We ran MACE-MPA-0 (machine-learned potential) on Hf2SnSiO8 [I-4m2] and found that its bulk modulus is 198 GPa.